Calculations on a neutral Ga-on-La antisite in lanthanum manganese gallium selenide La3MnGaSe7 [No. 173] (24 atoms/cell) with DFT-PBEsol (remark: not the ground state) yield a mean outward shift of the defect site's first shell of neighbours of -0.028 Å and a largest shift of a host atom of 0.260 Å.
Calculations on a neutral S vacancy (site 2 of 2) in Y8SiSe3S4 [No. 166] (32 atoms/cell) with DFT (r2SCAN) yield a mean outward shift of the defect site's first shell of neighbours of 0.016 Å and a largest shift of a host atom of 0.041 Å.